1. hexagonal Nd3FeGaSe7 [P63], (10-10) surface plane, top layer half a plane of Fe, then Se, Se, Se, Nd, Nd, Se, GaSe, Nd, Se, Se, Se, Se, Nd, GaSe, Se, Nd, Nd, Se, Se, Se, 2 Fe and Se: DFT (r2SCAN) outward relaxation of surface Fe atoms relative to the slab center -0.74 Å
2. monoclinic Ba2LaNbO6 [C2/m], (11-1) surface plane, top layer O, then 2 Ba, from the bulk band edges: hybrid DFT (HSE06) ionization potential (IP) 4.70 eV